Calculated properties

With ωB97M-V//r2SCAN+rVV10, we obtain for the ligand transfer F* + Zn(acac)2 → acac* + ZnF(acac), which hands acac to a top Si atom (originally bonded to 3 O and 1 F) on α-cristobalite SiO2(101) at a surface fluorine density of 4.9 nm⁻² (1.63 nm² surface cell) (remark: not checked against measurements) an adsorption energy before reaction (negative if bound) of -0.62 eV and a reaction energy (from the separated reactants to the separated products) of 0.90 eV.
Calculations on the etch step (*Ge)2(*GeBr)GeBr + MeOH(g) → (*Ge)2(*GeBr)Ge(OCH3) + HBr(g) (MeOH replacing Br) on germanium (100) surface in the 2×1 reconstruction with one bromine atom at each end of every dimer (1.28 nm² surface cell) with HSE06-D3(BJ)//r2SCAN+rVV10 with a CCSD(T) cluster correction (remark: not checked against measurements) yield an adsorption energy before reaction (negative if bound) of -0.21 eV, a reaction energy (from the separated reactants to the separated products) of 0.67 eV, a reaction energy (from the separated reactants to the adsorbed products, before desorption) of 0.41 eV and a desorption energy of the gaseous product of 0.26 eV.